- GeHfCSn [P3m1]: PET-OMat-S (machine-learned potential) formation energy from the elements 0.40 eV per atom
- Ni3 Pt1 Si4 Ti4 [Pm]: r2SCAN formation energy from the elements -0.92 eV per atom
- ordered Ga0.5In0.5As0.5Sb0.5 [Pmm2]: r²SCAN+D3(BJ) (remark: doubtful: it includes the strain energy of another functional's geometry) formation energy from the elements -0.27 eV per atom
- C1 Fe11 Ti1 Y1 [Imm2]: PBE formation energy from the elements -0.10 eV per atom
- Bi2 Co3 S2 [C2/m]: PBE formation energy from the elements -0.24 eV per atom
- Cs4RhPtF12 [P-3m1]: PBE formation energy from the elements -2.21 eV per atom
- In2 N3 Sb3 Sc4 [P3m1]: r²SCAN+SOC (remark: doubtful: it includes the strain energy of another functional's geometry) formation energy from the elements -0.70 eV per atom
- Ag1 Al3 Cu2 [P4/mmm]: PET-OMat-S (machine-learned potential) formation energy from the elements -0.12 eV per atom
- Hf2 O9 Pb1 Sr3 [P-3m1]: LDA (remark: doubtful: it includes the strain energy of another functional's geometry) formation energy from the elements -3.14 eV per atom
- Ti2AlC MAX phase: PBE formation energy from the elements -0.75 eV per atom
- F3 Li1 Nb1 [R-3]: MS2 (remark: doubtful: it includes the strain energy of another functional's geometry) formation energy from the elements -2.49 eV per atom
- Sr2NbSnO6 [P4/mmm]: r2SCAN (remark: doubtful: it includes the strain energy of another functional's geometry) formation energy from the elements -2.74 eV per atom
- B2 Mn2 Pt5 Sc1 [P4/mbm]: PBE formation energy from the elements -0.34 eV per atom
- C4 Ge1 Pb5 [R3m]: rev-vdW-DF2 formation energy from the elements 1.32 eV per atom
- Ag2 Bi1 In2 [Cm]: r2SCAN (remark: doubtful: it includes the strain energy of another functional's geometry) formation energy from the elements 0.11 eV per atom
- Au9Ag2PdIn3 [P3m1]: PBEsol (remark: doubtful: it includes the strain energy of another functional's geometry) formation energy from the elements 0.01 eV per atom
- WPtS2Se2 [P3m1]: SevenNet-l3i5 (machine-learned potential) (remark: doubtful: it includes the strain energy of another functional's geometry) formation energy from the elements -0.34 eV per atom
- Ge1 Se3 Sn2 [P-3m1]: PBE formation energy from the elements -0.35 eV per atom
- VFe2Hf [Fm-3m]: PBEsol formation energy from the elements -0.19 eV per atom
- C4 Nb1 Si3 [P3m1]: WC (remark: doubtful: it includes the strain energy of another functional's geometry) formation energy from the elements -0.02 eV per atom
- TiVO4 [P21/c]: PBE formation energy from the elements -2.67 eV per atom
- S3 Se1 Sn1 W1 [P3m1]: MACE-MPA-0 (machine-learned potential) (remark: doubtful: it includes the strain energy of another functional's geometry) formation energy from the elements -0.30 eV per atom
- Ga1 Li1 Se2 [R3m]: r²SCAN+D3(BJ) (remark: doubtful: it includes the strain energy of another functional's geometry) formation energy from the elements -0.93 eV per atom
- ordered Sn0.8Ge0.2Se0.2Te0.8 [R3m]: MACE-MPA-0 (machine-learned potential) formation energy from the elements -0.28 eV per atom